Calculated properties

Within r2SCAN, GdPdIn2 (Cmcm) is found to have a nearest-neighbour Pd–In distance of 2.75 Å and a nearest-neighbour Gd–Pd distance of 2.98 Å.
Ca2AuIn (P4/mmm) was studied in r2SCAN, where its nearest-neighbour Ca–Au distance equals 3.12 Å and its nearest-neighbour Ca–In distance equals 3.36 Å.
Within r2SCAN, Ag5Ba6Mg (Cmmm) is found to have a nearest-neighbour Ba–Ag distance of 3.45 Å and a nearest-neighbour Ba–Mg distance of 3.63 Å.
Within r2SCAN+U, CaMnO6Te (P-31c) is found to have a nearest-neighbour Mn–O distance of 1.91 Å, a nearest-neighbour Te–O distance of 1.93 Å and a nearest-neighbour Ca–O distance of 2.38 Å.
Within r2SCAN+rVV10, C8H3Br2NO2 (P-1) is found to have a nearest-neighbour H–N distance of 1.03 Å, a nearest-neighbour C–H distance of 1.08 Å, a nearest-neighbour C–O distance of 1.21 Å, a nearest-neighbour C–C distance of 1.38 Å and a nearest-neighbour C–Br distance of 1.88 Å.
Within r2SCAN, CuIr3Ti4 (Fmmm) is found to have a nearest-neighbour Ti–Ir distance of 2.66 Å and a nearest-neighbour Ti–Cu distance of 2.68 Å.
C10H8F5O4Re (P-1) was studied in r2SCAN+rVV10, where its nearest-neighbour H–C distance equals 1.09 Å, its nearest-neighbour C–F distance equals 1.33 Å, its nearest-neighbour C–C distance equals 1.38 Å, its nearest-neighbour C–O distance equals 1.46 Å and its nearest-neighbour Re–O distance equals 1.70 Å.
As2Cs2GaK (Ibam) was studied in r2SCAN+rVV10, where its nearest-neighbour Ga–As distance equals 2.56 Å, its nearest-neighbour K–As distance equals 3.26 Å and its nearest-neighbour Cs–As distance equals 3.50 Å.
Within r2SCAN, AuCCuSc2 (P4/mmm) is found to have a nearest-neighbour Cu–C distance of 1.91 Å, a nearest-neighbour Sc–C distance of 2.27 Å and a nearest-neighbour Sc–Au distance of 2.96 Å.
Within r2SCAN+rVV10, AgCu2I4 (P-42m) is found to have a nearest-neighbour Cu–I distance of 2.58 Å and a nearest-neighbour Ag–I distance of 2.76 Å.
Pd2Pt2Cu (R-3m) was studied in r2SCAN, where its nearest-neighbour Pt–Cu distance equals 2.54 Å and its nearest-neighbour Pd–Cu distance equals 2.66 Å.
Within r2SCAN, IrAgZn4 (C2/m) is found to have a nearest-neighbour Zn–Zn distance of 2.58 Å, a nearest-neighbour Ir–Zn distance of 2.61 Å and a nearest-neighbour Ag–Zn distance of 2.73 Å.
Within r2SCAN, Mg13Sc11 (Cmmm) is found to have a nearest-neighbour Mg–Mg distance of 3.07 Å and a nearest-neighbour Sc–Mg distance of 3.10 Å.
HfSTi2 (Cmcm) was studied in r2SCAN, where its nearest-neighbour Ti–S distance equals 2.49 Å and its nearest-neighbour Hf–S distance equals 2.69 Å.
Within r2SCAN, Cs4La3PuO8 (R-3m) is found to have a nearest-neighbour Pu–O distance of 2.42 Å, a nearest-neighbour La–O distance of 2.46 Å and a nearest-neighbour Cs–O distance of 3.12 Å.
CaKNaSn (F-43m) was studied in r2SCAN, where its nearest-neighbour K–Ca distance equals 3.41 Å, its nearest-neighbour K–Na distance equals 3.41 Å and its nearest-neighbour Na–Sn distance equals 3.41 Å.
TiNbMo6 (P4/mmm) was studied in r2SCAN, where its nearest-neighbour Mo–Mo distance equals 2.74 Å, its nearest-neighbour Nb–Mo distance equals 2.74 Å and its nearest-neighbour Ti–Mo distance equals 2.74 Å.
Within r2SCAN+rVV10, C15H7BBr4F2N2 (C2/c) is found to have a nearest-neighbour C–H distance of 1.08 Å, a nearest-neighbour C–N distance of 1.34 Å, a nearest-neighbour B–F distance of 1.38 Å, a nearest-neighbour C–C distance of 1.39 Å and a nearest-neighbour C–Br distance of 1.85 Å.
Within r2SCAN+rVV10, As11K3 (Pbcn) is found to have a nearest-neighbour As–As distance of 2.39 Å and a nearest-neighbour K–As distance of 3.30 Å.
Within r2SCAN, Ca4HfN4 (P-1) is found to have a nearest-neighbour Hf–N distance of 2.05 Å and a nearest-neighbour Ca–N distance of 2.37 Å.
AuLa2Y (P4mm) was studied in r2SCAN, where its nearest-neighbour Y–Au distance equals 3.04 Å, its nearest-neighbour La–Au distance equals 3.33 Å and its nearest-neighbour La–Y distance equals 3.61 Å.
Within r2SCAN, CrO24P6Ti3 (R3) is found to have a nearest-neighbour P–O distance of 1.51 Å, a nearest-neighbour Cr–O distance of 1.78 Å and a nearest-neighbour Ti–O distance of 1.89 Å.
Within r2SCAN+U, KNiVO4·H2O (Pmn21) is found to have a nearest-neighbour O–H distance of 0.98 Å, a nearest-neighbour V–O distance of 1.67 Å, a nearest-neighbour Ni–O distance of 2.01 Å and a nearest-neighbour K–O distance of 2.67 Å.
Co5NiSe8 (F-43m) was studied in r2SCAN, where its nearest-neighbour Ni–Se distance equals 2.31 Å and its nearest-neighbour Co–Se distance equals 2.33 Å.
Within r2SCAN+U, Hf2MnO9Sr3 (P-3m1) is found to have a nearest-neighbour Mn–O distance of 1.90 Å, a nearest-neighbour Hf–O distance of 2.04 Å and a nearest-neighbour Sr–O distance of 2.80 Å.
Within r2SCAN+U, NiO4ScZn (C2/c) is found to have a nearest-neighbour Ni–O distance of 1.91 Å, a nearest-neighbour Zn–O distance of 1.95 Å and a nearest-neighbour Sc–O distance of 2.07 Å.
Within r2SCAN+rVV10, Cl5InK2Sr (Cmc21) is found to have a nearest-neighbour In–Cl distance of 2.81 Å, a nearest-neighbour Sr–Cl distance of 2.84 Å and a nearest-neighbour K–Cl distance of 3.02 Å.
Br3LiTl2 (Pnma) was studied in r2SCAN+rVV10, where its nearest-neighbour Li–Br distance equals 2.51 Å and its nearest-neighbour Tl–Br distance equals 3.21 Å.
La4RuRh (C2/c) was studied in r2SCAN, where its nearest-neighbour La–Ru distance equals 2.61 Å and its nearest-neighbour La–Rh distance equals 2.80 Å.
BiSn2Zn (R3m) was studied in r2SCAN+rVV10, where its nearest-neighbour Zn–Sn distance equals 2.79 Å and its nearest-neighbour Sn–Bi distance equals 3.16 Å.
Within r2SCAN+U, MgNp3O12Tl2 (P-1) is found to have a nearest-neighbour Np–O distance of 1.84 Å, a nearest-neighbour Mg–O distance of 2.04 Å and a nearest-neighbour Tl–O distance of 2.80 Å.
Ag2AuSr2 (C2/m) was studied in r2SCAN, where its nearest-neighbour Ag–Au distance equals 2.78 Å, its nearest-neighbour Ag–Ag distance equals 2.81 Å and its nearest-neighbour Sr–Ag distance equals 3.23 Å.